First-principles data

bare platinum(111), reaction C6H17N2Si* + H2O → SiMe2(NMe2)2 + OH* at a full inhibitor layer of bis(dimethylamino)dimethylsilane (bound by SiMe2(NMe2)2 → SiC6H17N2* + ½ H2; 1.2 per nm²), 1.67 nm² cell, gas at 10 Pa by transition-state theory on r2SCAN+rVV10 (remark: this method missed its lab check on layers' densities and losses) → decadic logarithm of the rate constant for release of the gaseous product from the surface in s⁻¹ at 250 °C 5.8, log10 of the reactive sticking probability at 250 °C -14.2
bare Ru(0001), reaction [C6H5N]H* + Hf(OtBu)4 → [C6H5N]Hf(OtBu)3* + tBuOH (Hf(OtBu)4 = tetrakis(tert-butoxo)hafnium) at a full inhibitor layer of aniline (bound by aniline → C6H6N* + ½ H2; 1.9 per nm²), 1.57 nm² cell, gas at 10 Pa by transition-state theory on r2SCAN+rVV10 (remark: not checked against measurements; with estimated vibrations) → decadic logarithm of the rate constant for release of the gaseous product from the surface in s⁻¹ at 250 °C 9.4, log10 of the reactive sticking probability at 250 °C -2.1
hydroxylated monoclinic ZrO2(-111), with 4.5 bridging OH per nm², reaction [C4H10O3P]H* + Ru(EtCp)2 → [C4H10O3P]Ru(EtCp)* + EtCpH (Ru(EtCp)2 = bis(ethylcyclopentadienyl)ruthenium) at a full inhibitor layer of butylphosphonic acid (bound by BuPO3H2 + OH* → PC4H10O3* + H2O; 4.5 per nm²), less one molecule per cell,, 1.33 nm² cell, gas at 10 Pa by transition-state theory on ωB97M-V//r2SCAN+rVV10 (remark: not checked against measurements; the reference layer relaxed to a lower form; with estimated vibrations) → decadic logarithm of the rate constant for release of the gaseous product from the surface in s⁻¹ at 250 °C 9.9
amorphous SiO2 with 4.1 OH per nm², reaction O-H* + Ru(EtCp)2 → O-Ru(EtCp)* + EtCpH (Ru(EtCp)2 = bis(ethylcyclopentadienyl)ruthenium) at a full inhibitor layer of (3-aminopropyl)triethoxysilane (bound by APTES + H* → SiC7H18NO2* + C2H6O; 1.4 per nm²), less one molecule per cell,, 1.45 nm² cell, gas at 10 Pa by transition-state theory on ωB97M-V//r2SCAN+rVV10 (remark: not checked against measurements; one patch of a glass that a learned potential made; the slab has a lower form; with estimated vibrations) → decadic logarithm of the rate constant for release of the gaseous product from the surface in s⁻¹ at 250 °C 7.1, log10 of the reactive sticking probability at 250 °C -22.2
bare Cu(111), reaction [C6H4N3]* + Ru(tmm)(CO)3 → [C6H4N3]Ru(tmm)(CO)2* + CO (Ru(tmm)(CO)3 = tricarbonyl(trimethylenemethane)ruthenium) at a full inhibitor layer of benzotriazole (bound by benzotriazole → C6H4N3* + ½ H2; 4.7 per nm²), less one molecule per cell,, 1.48 nm² cell, gas at 10 Pa by transition-state theory on r2SCAN+rVV10 (remark: not checked against measurements; with estimated vibrations) → decadic logarithm of the rate constant for release of the gaseous product from the surface in s⁻¹ at 250 °C 5.1, log10 of the reactive sticking probability at 250 °C -19.1
hydroxylated hexagonal La2O3(0001) slab with a surface OH concentration of 10.0 nm⁻², reaction [C6H6N]* + MoO2Cl2 → Cl* + [C6H6N]MoO2Cl at a full inhibitor layer of aniline (bound by aniline + OH* → C6H6N* + H2O; 3.3 per nm²), 1.20 nm² cell, gas at 10 Pa by transition-state theory on HSE06-D3(BJ)//r2SCAN+rVV10 (remark: not checked against measurements; other bonds change too; the separated products may be too high; the slab has a lower form; the surface has many forms, and lower ones may exist; with estimated vibrations) → decadic logarithm of the rate constant for release of the gaseous product from the surface in s⁻¹ at 400 °C 11.3
Cu2O(100) with 5.6 bridging OH per nm² (a model of copper's native oxide), carrying the product of O-H* + WCl5 → O-WCl4* + HCl, reaction WCl4* + H2 → WHCl3* + HCl, 1.43 nm² cell, gas at 10 Pa by transition-state theory on r2SCAN+rVV10 (remark: not checked against measurements) → decadic logarithm of the rate constant for release of the gaseous product from the surface in s⁻¹ at 250 °C 11.1, log10 of the reactive sticking probability at 250 °C -12.1
a-MoO3 with 4.1 OH/nm² (Mo native oxide model), reaction [C4H12NSi]* + Ru(tmm)(CO)3 → [C4H12NSi]Ru(tmm)(CO)2* + CO (Ru(tmm)(CO)3 = tricarbonyl(trimethylenemethane)ruthenium) at a full inhibitor layer of bis(dimethylamino)dimethylsilane (bound by SiMe2(NMe2)2 + H* → SiC4H12N* + C2H7N; 2.0 per nm²), 1.46 nm² cell, gas at 10 Pa by transition-state theory on optB88-vdW//r2SCAN+rVV10 (remark: not checked against measurements; one patch of a glass that a learned potential made; with estimated vibrations) → decadic logarithm of the rate constant for release of the gaseous product from the surface in s⁻¹ at 250 °C 12.8
OH-terminated monoclinic HfO2(-111) (2.3 terminal and 2.3 bridging OH nm⁻²), reaction [C6H6N]* + MoCl5 → Cl* + [C6H6N]MoCl4 at a full inhibitor layer of aniline (bound by aniline + OH* → C6H6N* + H2O; 4.6 per nm²), 1.31 nm² cell, gas at 10 Pa by transition-state theory on optB88-vdW//r2SCAN+rVV10 (remark: not checked against measurements; with estimated vibrations) → decadic logarithm of the rate constant for release of the gaseous product from the surface in s⁻¹ at 400 °C 12.6
disordered RuO2/Ru(0001) with 3.8 OH nm⁻², a stand-in for ruthenium's native oxide, reaction C5H7O2* + H2 → Hacac + H* at a full inhibitor layer of acetylacetone (enol) (bound by Hacac + OH* → C5H7O2* + H2O; 2.5 per nm²), 1.57 nm² cell, gas at 10 Pa by transition-state theory on r2SCAN+rVV10 (remark: this method missed its lab check on layers' densities and losses; may be too slow, as its settled product isn't used; one patch of a glass that a learned potential made) → decadic logarithm of the rate constant for release of the gaseous product from the surface in s⁻¹ at 250 °C 2.4, log10 of the reactive sticking probability at 250 °C -16.4
bare tungsten(110), reaction [C3H5O]* + Hf(NMe2)4 → NMe2* + [C3H5O]Hf(NMe2)3 (Hf(NMe2)4 = tetrakis(dimethylamido)hafnium) at a full inhibitor layer of acetone (bound by acetone → C3H5O* + ½ H2; 4.7 per nm²), 1.48 nm² cell, gas at 10 Pa by transition-state theory on r2SCAN+rVV10 (remark: not checked against measurements; with estimated vibrations) → decadic logarithm of the rate constant for release of the gaseous product from the surface in s⁻¹ at 250 °C 13.0, log10 of the reactive sticking probability at 250 °C -20.5
O-covered TiN(111) (1 ML O in the sites the next N layer would occupy), 1/3 of the O carrying H, reaction C6H11O* + H* → C6H12O at a full inhibitor layer of 3-hexyne (bound by hexyne + H* → C6H11*; 3.1 per nm²), 1.62 nm² cell by transition-state theory on r2SCAN+rVV10 (remark: this method missed its lab check on layers' densities and losses) → decadic logarithm of the rate constant for release of the gaseous product from the surface in s⁻¹ at 250 °C 10.8
dimerized Ge(100)-(2×1) surface saturated with one H atom per dimer atom, reaction Ge-H* + MoOCl4 → Ge-Cl* + MoHOCl3, 1.28 nm² cell, gas at 10 Pa by transition-state theory on HSE06-D3(BJ)//r2SCAN+rVV10 (remark: not checked against measurements) → decadic logarithm of the rate constant for release of the gaseous product from the surface in s⁻¹ at 250 °C 13.0